cubic SrTiO3, starting from the Pm-3m structure by PBEsol -> lattice constant a 3.896 Å, mass density 5.153 g/cm3, average nearest-neighbor distance ⟨dNN⟩ 2.109 Å, min. NN distance for Ti 1.948 Å; vs expt.: a = 3.905 Å, density 5.116 g/cm³ (perovskite, cubic, 298 K, X-ray)
Cu2ZnO4 (I41/amd) by PBE -> lattice constant a 5.496 Å, cell length c 10.81 Å, mass density 5.217 g/cm3, average nearest-neighbor distance ⟨dNN⟩ 1.882 Å, shortest Cu–X distance (X in the first shell) 1.864 Å, d_max from Cu to its first coordination shell 1.864 Å
Cr3Tl2Se6O18 (No. 1) by PBE+U -> lattice constant a 4.964 Å, lattice parameter b 10.22 Å, cell length c 10.35 Å
ordered CsSnCl1.5Br1.5 (No. 25) by r²SCAN -> lattice constant a 5.703 Å, lattice parameter b 8.144 Å, cell length c 8.116 Å, mass density 3.741 g/cm3, average nearest-neighbor distance ⟨dNN⟩ 2.955 Å, shortest Br–X distance (X in the first shell) 2.787 Å
GaVCGe (No. 156), at a pressure of 4.5 GPa by PBEsol (remark: doubtful) -> lattice constant a 3.070 Å, cell length c 14.19 Å, d_max from C to its first coordination shell 2.000 Å, volume change -6.770 %
GePb5C5Sn (No. 8), +2% isotropic strain within the (001) plane by PBEsol -> lattice constant a 6.770 Å, lattice parameter b 11.71 Å, cell length c 6.561 Å, mass density 8.740 g/cm3, average nearest-neighbor distance ⟨dNN⟩ 2.301 Å, shortest Ge–X distance (X in the first shell) 2.570 Å
In2GeSiO7 (No. 8), +1.5% isotropic strain within the (001) plane by r²SCAN -> lattice constant a 6.757 Å, lattice parameter b 8.878 Å, cell length c 4.776 Å, mass density 5.267 g/cm3, average nearest-neighbor distance ⟨dNN⟩ 1.760 Å, shortest O–X distance (X in the first shell) 1.612 Å
Pb4Sb2S5Te2 (No. 166) by r2SCAN+rVV10 -> lattice constant a 4.186 Å, cell length c 71.25 Å, mass density 6.856 g/cm3, average nearest-neighbor distance ⟨dNN⟩ 2.958 Å, shortest Sb–X distance (X in the first shell) 2.939 Å, d_max from Sb to its first coordination shell 2.972 Å
MgRuO3 (No. 148) by PBE -> lattice constant a 5.105 Å, cell length c 14.31 Å, mass density 5.346 g/cm3, average nearest-neighbor distance ⟨dNN⟩ 2.022 Å, min. NN distance for Ru 2.022 Å
LiZrNbAg (No. 25), -1% isotropic strain within the (100) plane by PBE -> lattice constant a 2.790 Å, lattice parameter b 4.407 Å, cell length c 11.73 Å, mass density 6.881 g/cm3, average nearest-neighbor distance ⟨dNN⟩ 2.689 Å, shortest Li–X distance (X in the first shell) 2.576 Å
NbMo (Cmmm) by LDA -> lattice constant a 3.176 Å, lattice parameter b 4.513 Å, cell length c 4.464 Å, mass density 9.804 g/cm3, average nearest-neighbor distance ⟨dNN⟩ 2.739 Å, shortest Nb–X distance (X in the first shell) 2.739 Å
ordered ScIn0.5Ga0.5O3 (No. 146), -1.2% isotropic strain within the (0001) plane by PBEsol -> lattice constant a 5.225 Å, cell length c 14.32 Å, mass density 5.449 g/cm3, average nearest-neighbor distance ⟨dNN⟩ 2.010 Å, shortest O–X distance (X in the first shell) 1.953 Å, d_max from O to its first coordination shell 2.280 Å
beta-SrSi2 (I41/amd), +1.5% biaxial strain in the (001) plane by PBEsol -> lattice constant a 4.464 Å, cell length c 13.68 Å, mass density 3.502 g/cm3, average nearest-neighbor distance ⟨dNN⟩ 2.610 Å, shortest Si–X distance (X in the first shell) 2.327 Å, d_max from Si to its first coordination shell 2.486 Å; vs expt.: SrSi2 (α-ThSi2 type, I41/amd): density 3.51 g/cm³ (high-pressure high-temperature synthesised form, X-ray diffraction); unstrained SrSi2 (α-ThSi2 type, I41/amd): a = 4.438, c = 13.83 Å
Cr4Ga13Si4 (No. 216) by PBE -> lattice constant a 11.01 Å
ordered W0.5Mo0.5N (No. 44), +1% [100] uniaxial strain by r²SCAN -> lattice constant a 2.880 Å, lattice parameter b 11.42 Å, cell length c 4.939 Å, mass density 12.59 g/cm3, average nearest-neighbor distance ⟨dNN⟩ 2.166 Å, shortest Mo–X distance (X in the first shell) 2.167 Å
CuAu-type NaBi, at a pressure of 1.5 GPa by PBEsol -> lattice constant a 3.362 Å, cell length c 4.710 Å, mass density 7.237 g/cm3, average nearest-neighbor distance ⟨dNN⟩ 3.346 Å, shortest Na–X distance (X in the first shell) 3.346 Å, d_max from Na to its first coordination shell 3.362 Å; vs expt.: NaBi (L1_0, P4/mmm) at ambient pressure: a = 3.46, c = 4.8 Å; NaBi (P4/mmm) at ambient pressure: density 6.65 g/cm³ (X-ray)